First-principles data

With PBEsol, we obtain for the point defect Li(Ga) in rock-salt GaN in #225 (1/27 substitution) a substitution energy of 0.77 eV. Calculations on Al substituting for Sn in Pd2Sn in Pnma (1 in 8) with MS-B86bl (remark: doubtful: it includes the strain energy of another functional's geometry) yield a substitution energy of -0.85 eV. Calculations on V substituting for Hf in HfO2 in P42/nmc (1 in 16) with HSE06 (remark: doubtful: two programs disagree under PBEsol) yield a substitution energy of 3.39 eV. Calculations on the point defect In(Zn) (site 3 of 4) in Zn₄Cd₄S₇Se in #156 (1/12 substitution) with WC (remark: doubtful: it includes the strain energy of another functional's geometry) yield a substitution energy of 1.23 eV. Calculations on the point defect Co(Ru) (14-fold site) in Ru₆GeSi₅ in #47 (1/12 substitution) with HSE06 yield a substitution energy of 1.86 eV. With r²SCAN+rVV10, we obtain for O substituting for S in stannite Cu2ZnGeS4 in I-42m (1 in 16) a substitution energy of -0.58 eV. With PBEsol, we obtain for the point defect Lu(Y) in fergusonite NbYO₄ (1/4 substitution) a substitution energy of 0.34 eV. Calculations on the point defect Ca(Sr) in Sn₃PdSr in #107 (1/5 substitution) with PET-OMat-S (machine-learned potential) yield a substitution energy of 0.47 eV. With HSE06, we obtain for the point defect Te(Sb) (site 3 of 7) in Al₃Ga₂In₂Sb₇ in #1 (1/14 substitution) (remark: doubtful: it includes the strain energy of another functional's geometry) a substitution energy of 0.50 eV. With HSE06, we obtain for the point defect Au(Nb) in monoclinic NbGdO₄ (1/4 substitution) a substitution energy of 12.85 eV. Calculations on a vanadium-for-Ti substitution in NiAs-type TiS (1/18 substitution) with PBEsol yield a substitution energy of 1.14 eV. Calculations on the point defect Mo(V) in VZr₂CN₂ in #156 (1/4 substitution) with rev-vdW-DF2 (remark: doubtful: it includes the strain energy of another functional's geometry) yield a substitution energy of 0.99 eV. With r2SCAN, we obtain for the point defect Al(Nb) in Nb₂C in #164 (1/18 substitution) a substitution energy of 1.25 eV. Calculations on the point defect B(N) (next to 1 Hf and 5 Ti) in Ti₃HfN₄ in #139 (1/16 substitution) with PBEsol yield a substitution energy of 2.57 eV. With HSE06+D3(BJ), we obtain for the point defect Bi(Mo) in MoW₂S₄Se₂ in #187 (1/4 substitution) (remark: doubtful: it includes the strain energy of another functional's geometry) a substitution energy of 6.85 eV. Calculations on the point defect Si(As) in PtNaRbAs₂ in #63 (1/16 substitution) with HSE06 yield a substitution energy of 1.19 eV. With PBEsol, we obtain for the point defect Mo(Cd) in CdCu₂GeTe₄ in #121 (1/5 substitution) (remark: doubtful) a substitution energy of 2.43 eV. Calculations on the point defect Ge(N) in Sc₄N₂Se₃ in #12 (1/6 substitution) with r2SCAN yield a substitution energy of 4.78 eV. With SevenNet-0 (machine-learned potential), we obtain for the point defect Sn(Bi) in BiSc₄As₂ in #11 (1/4 substitution) (remark: doubtful: it relaxed to a cell whose proportions differ from the given one's by over 8%) a substitution energy of -0.05 eV. Calculations on Li substituting for Bi in rhombohedral BiFeO3 in R3c (1 in 8) with r2SCAN yield a substitution energy of 0.26 eV. Calculations on O substituting for S in La8AsTe4S3 in R-3m (1 in 6) with MACE-MPA-0 (machine-learned potential) yield a substitution energy of -0.46 eV. Calculations on the point defect P(O) in ZnCu₆O₈ in #139 (1/16 substitution) with PBEsol yield a substitution energy of 2.40 eV. With HSE06, we obtain for the point defect Li(Au) (site 1 of 3) in Sn₃Au₄Ba₂Sb in #21 (1/12 substitution) a substitution energy of -0.05 eV. With r2SCAN, we obtain for the point defect Ta(Pt) in damiaoite (In₂Pt) (1/8 substitution) a substitution energy of 4.16 eV.